Calculated properties

## Rh5Al6 (Immm)
r²SCAN results
Rh-4d N(E_F) per eV per Rh atom: 0.31
Al-3p N(E_F) per eV per Al atom: 0.22

## rhombohedral Ba2Pt3O8 (R-3m)
r²SCAN results
Ba 5p orbital occupancy per atom: 5.8
VBM-referenced center of mass of the occupied Ba 5p partial DOS: -11.99 eV
Pt 5d orbital occupancy per atom: 7.6
VBM-referenced center of mass of the occupied Pt 5d partial DOS: -4.45 eV
O 2p orbital occupancy per atom: 4.9
VBM-referenced center of mass of the occupied O 2p partial DOS: -4.22 eV

## monoclinic TlRuBr6 (C2/m)
r2SCAN+rVV10 results
m_h* (2° from c): 3.4 m0
m*_h,b: 4.8 m0
m_h* (2° from a*): 13 m0

## monoclinic Sn2TeSe3 (Pm)
r2SCAN+rVV10 results
Bader volume averaged over Sn sites: 17.7 Å³
Bader volume averaged over Te sites: 36.7 Å³
Bader volume averaged over Se sites: 31.9 Å³